Computed values

Within r2SCAN, CaNiSiN(101) [P4/nmm] (top layer Ca, then Ni) is found to have a work function of 2.7 eV.
Within r2SCAN, the (001) surface of Mn2Au5 [C2/m] (ending in Au over Au, Mn, Au, Au and Mn and, on the other side, ending in Au over Mn) is found to have a mean surface energy of 1.34 J/m² and a mean tensile surface stress averaged over directions of 1.7 N/m.
BaLaBS₄(101̄) [P2₁/m] (top layer La, then 2 S, from the bulk band edges) was studied in HSE06, where its electron affinity equals 1.6 eV.
Within PBE0, O on N's site in β-Si3N4 [P63/m] (remark: the host may rearrange around O_N(-1); the host may rearrange around O_N(-3); some electrons of O_N(-3) may be the host's own) is found to have a transition level above valence band (-1/-3) of 5.57 eV.